Computed values

When monoclinic Ru₂CoNi (P2/m, #10) is calculated with PBEsol, the magnetization M is 0.3 μ_B/atom.

When cubic LiMn₂S₄ (Fd3̄m, #227) is calculated with LDA, the magnetization M is 0.7 μ_B/atom.

When monoclinic silver chromium dioxide (C2/m, #12) is calculated with LAK, the magnetization M is 0.0 μ_B/atom.

We ran PBEsol on tetragonal MnFe₃ (P4/mmm, #123) and found that its magnetization M is 1.8 μ_B/atom.

When CuPb3O4 (Fmm2) (on the lattice of CuSn3O4) is calculated with rev-vdW-DF2, the magnetization M is 0.0 μ_B/atom.

We ran PBEsol on hexagonal BaFe₂S₄ (P6₃22, #182) (uniaxial [112̄0] strain of +2%, laterally clamped) and found that its magnetization M is 0.0 μ_B/atom.

We ran SCAN on BiRuFe2O6 (R3) (at 5 GPa) (remark: not the ground state) and found that its magnetization M is 0.7 μ_B/atom.

We ran PBE on CoCu2Al2 (R3m) (+2% biaxial strain in the (0001) plane) and found that its magnetization M is 0.2 μ_B/atom.

We ran PBE on manganese aluminium boride MAB phase (Cmmm, #65) (+2.4% strain applied along the [100] axis) and found that its magnetization M is 0.1 μ_B/atom.

When Ru3Ge (Pm-3m) is calculated with r²SCAN (remark: doubtful), the magnetization M is 0.6 μ_B/atom.

When orthorhombic Mn₂Ni₂N (Cmmm, #65) is calculated with PBE, the magnetization M is 1.2 μ_B/atom.

When rhombohedral potassium chromium disulfide (R3̄m, #166) (-2.4% equibiaxial strain in (0001)) is calculated with PBEsol, the magnetization M is 0.8 μ_B/atom.

When monoclinic Fe₃Co₈Pd (P2/m, #10) (-1% equibiaxial strain in (010)) is calculated with PBEsol, the magnetization M is 1.7 μ_B/atom.

We ran PBEsol on orthorhombic Mn₂FePtNi₄ (Pmm2, #25) (-3% equibiaxial strain in (010)) and found that its magnetization M is 1.2 μ_B/atom.

We ran LDA on FeNbS4 (P2/m) (at 3 GPa) and found that its magnetization M is 0.1 μ_B/atom.

When orthorhombic Ru₂CoRh (Pmm2, #25) is calculated with PBEsol (remark: not the ground state), the magnetization M is 0.2 μ_B/atom.

We ran PBEsol on CoRu (Pmm2) and found that its magnetization M is 0.2 μ_B/atom.

We ran PBE+U on Co2VMoO8 (C2/m) and found that its magnetization M is 0.1 μ_B/atom.

We ran r²SCAN on monoclinic Pb₃MnNb₂O₉ (Cm, #8) and found that its magnetization M is 0.3 μ_B/atom.

When rhombohedral Li₃RuNi₃O₈ (R3̄m, #166) is calculated with PBEsol, the magnetization M is 0.2 μ_B/atom.

When monoclinic Eu₂In₂O₂S₃ (C2/m, #12) is calculated with PBE+U, the magnetization M is 1.6 μ_B/atom.

When cubic SnSrFeBiO₆ (F4̄3m, #216) is calculated with PBEsol (remark: not the ground state), the magnetization M is 0.3 μ_B/atom.

We ran PBEsol on rhombohedral La₂FeAlO₆ (R3̄, #148) (+1% equibiaxial strain in (0001)) and found that its magnetization M is 0.1 μ_B/atom.

We ran PBEsol on Sr2ZrRuO6 (P4/mmm) (-1.5% uniaxial strain along [001]) (remark: doubtful) and found that its magnetization M is 0.0 μ_B/atom.

We ran PBEsol on cubic KMnH₃ (Pm3̄m, #221) ((001)-layered antiferromagnetic order) and found that its magnetization M is 0.0 μ_B/atom.

When monoclinic FePtGe₂ (P2₁, #4) ((001) biaxial strain, ε_∥ = +2.4%, ε_⊥ = 0) is calculated with WC, the magnetization M is 0.0 μ_B/atom.

When tetragonal V₃Fe₃Co₂ (P4̄m2, #115) (-0.5% equibiaxial strain in (001)) is calculated with LDA, the magnetization M is 0.9 μ_B/atom.

When ilmenite TiFeO₃ is calculated with HSEsol, the magnetization M is 0.8 μ_B/atom.

We ran MS2 on orthorhombic TiFeH₂ (Cmmm, #65) (-2.4% equibiaxial strain in (001)) and found that its magnetization M is 0.4 μ_B/atom.

When cubic Sr₂NiTaO₆ (Fm3̄m, #225) is calculated with r²SCAN, the magnetization M is 0.1 μ_B/atom.

When a nanosheet of CuClBr (with the lattice vectors of NiClBr) is calculated with PBEsol, the magnetization M is 0.3 μ_B/atom.

When orthorhombic PbSrRu₂O₆ (Imm2, #44) (with the lattice vectors of BaSrRu₂O₆) is calculated with PBEsol, the magnetization M is 0.3 μ_B/atom.